DFT results

compound	case	method	remark	result
CH₃CH₂CH₃ surface species on tetragonal MoSi₂(110) with Mo and Si in the outermost layer	-	rev-vdW-DF2	-	shortest bond from adsorbate H to surface Mo 2.08 Å; C-C bond length within the adsorbate 1.52 Å
H₂/(2×1)-O/Mo(110) with half a monolayer of threefold-site O	non-dissociative adsorption, θ = 0.89 nm⁻²	rev-vdW-DF2	-	shortest bond from adsorbate H to surface Mo 1.96 Å
atomic H adsorbed on bare β-Mo2N(001)	coverage 0.69 per nm²	vdW-DF2	the surface is metastable, as it has a lower form	shortest bond from adsorbate H to surface Mo 2.13 Å